Crystal  Symmetry  System  Functional  Shear modulus G [GPa]  Young's modulus E [GPa]
V₃Re₅B₄  Amm2  -  r2SCAN  163  422
VCrNi₄  Pmmm  -  r2SCAN  99  255
Ni2Au7P  P63/mmc  -  r2SCAN  15  43
CeScPSe  R3m  -  PBE  48  118
CrMn₂C₂  Pnma  without spin polarization  PBE  149  390
Cs₂PdO₂  Immm  -  r2SCAN+rVV10  27  72
GeSi₂P₄  I-4  -  r2SCAN  53.1  126
OsZn₅  P6₃/mmc  -  r2SCAN  40  108
Sc₂Al  P6₃/mmc  -  r2SCAN  51  124
Rb₃Cr₅O₁₀  Cm  -  r2SCAN+rVV10  37  99
Pt2Ag2Au5In3  P4/mmm  -  r2SCAN  31  85
ScRu2Si2  Pbcm  -  r2SCAN  103  264
Gd₂Mn₂I  P6₃/mmc  -  r2SCAN+rVV10  31.1  77
Li2MoO4  Pc  no spin  r2SCAN  17  44
Mg₃Mo₂B₆  Cmmm  -  r2SCAN  142  331
Ba₃InB₉O₁₈  P6₃/m  -  r2SCAN+rVV10  36  92